DFT results

gas-phase reaction Si(OtBu)4 + NH3 → Si(NH2)(OtBu)3 + tBuOH
functional: r²SCAN-D4//PBE0-D3(BJ)
remark: not checked against measurements
reaction enthalpy at 298 K: 58.4 kJ/mol

subsurface interstitial C under the Si-terminated C54-TiSi2(111) surface, axes a < b < c, 1.5 C atoms/nm², most stable site up to 2.15 Å deep
functional: rev-vdW-DF2
remark: this method missed its lab check on pure metals; the clean surface is partly reconstructed; a host atom moved far off its site
absorption energy (C taken from gaseous CH4 minus 2 H2, negative if exothermic): 2.34 eV

Al–Co pair (neutral atoms, isolated), lowest-energy spin-unrestricted solution found
functional: scalar-relativistic r²SCAN
net number of unpaired spins (2 Å apart): 2

rhombohedral ZnInGaO4 (zinc indium gallium oxide) (No. 160), niobium-for-indium substitution (NbIn), ordered cell, defect charge +2, defect density 1e20 cm⁻³, scattering by free carriers not included
functional: HSE06 (partly with r²SCAN force constants) + T-matrix and Boltzmann transport
remark: the same calculation in r2SCAN missed its lab check on dopants that give free carriers; the defect's scattering is probably a little low; the change in the bonds probably reaches beyond the atoms calculated; the real, disordered material conducts heat much less well
mean phonon-defect scattering rate from the force-constant change alone (0.5 THz): 0.023 ns⁻¹
mean phonon-defect scattering rate from the force-constant change alone (1 THz): 0.33 ns⁻¹
mean phonon-defect scattering rate from the force-constant change alone (1.5 THz): 2.7 ns⁻¹
mean phonon-defect scattering rate from the force-constant change alone (2 THz): 52 ns⁻¹
mean phonon-defect scattering rate from the force-constant change alone (3 THz): 76 ns⁻¹
mean phonon-defect scattering rate from the force-constant change alone (4 THz): 83 ns⁻¹

surface reaction c-C6(ads) → chain-C6(ads) on Ru(0001), chain-C6: a chain of bare carbon atoms, ring-C6: a ring of bare carbon atoms
functional: RPBE//rev-vdW-DF2
activation barrier from the adsorbed reactant: 0.80 eV

reaction Ti(CH3CH(CH3)O)3N* + H* → Ti(CH3CH(CH3)O)2N* + CH3CH(CH3)OH* on N/Ti-terminated TiN(100)
functional: r²SCAN+rVV10//rev-vdW-DF2
remark: this method puts whole depositions too far uphill
reaction energy (each species adsorbed separately): 1.22 eV

In–Ir pair (neutral atoms, isolated), lowest-energy spin-unrestricted solution found
functional: scalar-relativistic MP2
remark: unlike r2SCAN's
net number of unpaired spins (1.8 Å apart): 0.00

dehydrated amorphous SiO2 with strained, exposed Si sites and 1.4 free OH/nm², surface O atom (bonded to H and Si; donating an H bond to O; 2.5 Å below the adsorbate-free surface's top heavy atom) beside reacted EtCOOH (split into C3H5O2 (on Si) and H (on O)), adsorbed at an areal density of 0.69/nm²
functional: HSE06 ΔSCF on r²SCAN+rVV10 geometries
remark: its lab check passed, but had no case like this; one small patch, and a learned potential made the glass; the surface is metastable, as it has a lower form; other products may be lower
core-level O 1s binding energy (from the vacuum level of the adsorbate-free surface, calibrated to one measured line): 537.81 eV
core-level O 1s binding-energy shift (relative to the substrate's own line): -0.35 eV

hydroxylated monoclinic HfO2 (-111) facet with 2.3 terminal OH and 2.3 μ-OH groups per nm², Si atom (in C3H7Cl2Si; bonded to C and 2 Cl, and to 2 O of the surface) of the adsorbed product of the step O-H* + Si(nPr)Cl3 → O-Si(nPr)Cl2* + HCl, adsorbed at an areal density of 0.76/nm²
functional: HSE06 ΔSCF on r²SCAN+rVV10 geometries
remark: not checked against measurements; the product may have lower forms
core-level Si 2p3/2 binding-energy shift (relative to Si bonded to C and 3 Cl in gaseous Si(nPr)Cl3): -1.97 eV

gaseous BiCl2⁻, triplet, anion of: bismuth dichloride
functional: ωB97X-D3(BJ)
Hirshfeld charge on the Bi atom: 0.05 e
Hirshfeld charge on each Cl atom: -0.52 e
Hirshfeld spin population on the Bi atom: 1.81
Hirshfeld spin population on each Cl atom: 0.10

Mo(110)-(2×1) with 0.5 ML of O in threefold hollow sites, C atom (bonded to O and W, and to 3 Mo of the surface) of intact adsorbed W(CO)6, adsorbed at an areal density of 0.89/nm²
functional: r²SCAN on r²SCAN+rVV10 geometries
remark: at best metastable, as a reacted form is lower
Bader charge of C (ground state): 0.05 e
Bader charge of C (with the core hole, counting its charge): -0.56 e
adsorbate's gain of Bader electrons with the core hole (which overstates the charge transfer): 1.11

non-crystalline In–Ga–Zn oxide with [In]:[Ga]:[Zn] = 5:1:6, Zn atom (bonded to 4 O; 3.58 Å from the defect) at an O vacancy (charge +2; the missing O was bonded to 1 In, 1 Ga and 2 Zn; nearest metals Zn at 2.0 Å, Ga at 2.1 Å, In at 2.3 Å, Zn at 2.8 Å and Zn at 3.0 Å)
functional: HSE06 on r²SCAN geometries
remark: such values missed their lab check; a learned potential made the glass
quadrupole coupling C_Q of ⁶⁷Zn: -8.4 MHz

gas-phase dissociation InMe2(OMe) → InMe2 + OCH3
functional: B2GP-PLYP-D3(BJ)//ωB97X-D3(BJ)
remark: not checked against measurements
bond dissociation energy at 0 K: 3.40 eV

amorphous HfOF2 (a-HfOF2), reaction Hf* + F* + CH4(g) → Hf(CH3)* + HF(g) at a top Hf atom (originally bonded to 6 F), 1.39 nm² slab cell
functional: RPBE//r²SCAN+rVV10
remark: not checked against measurements; one site of one small amorphous model
reaction energy of the ligand's uptake: 2.39 eV

clean (110) facet of W, tricarbonyl(trimethylenemethane)ruthenium adsorbed on a full inhibitor layer of butanal (bound by butanal → C4H7O* + ½ H2; 4.0 per nm²), less one molecule per cell,, cell footprint 1.48 nm², gas pressure set to 10 Pa
functional: transition-state theory on rev-vdW-DF2//r²SCAN+rVV10
remark: not checked against measurements; it binds more strongly between the inhibitors; with estimated vibrations
log10 of the equilibrium fractional coverage by the intact molecule, ignoring reactions (250 °C): -7.7

Ba-substituted perovskite SrTiO3 (3 Ba on Sr sites per 4 formula units), lowest arrangement found, (001) film clamped to the lattice of SrRuO3, space group P4mm, pseudocubic axes a ≤ b
functional: PBEsol on r²SCAN+rVV10 geometries
remark: not checked against measurements; for one orientation of the dopants
mean Born effective charge of Ti along a: 7.04 e
mean Born effective charge of Ti along b: 7.04 e
mean Born effective charge of Ti along c: 5.46 e
mean Born effective charge of O along a: -3.25 e
mean Born effective charge of O along b: -3.25 e
mean Born effective charge of O along c: -2.76 e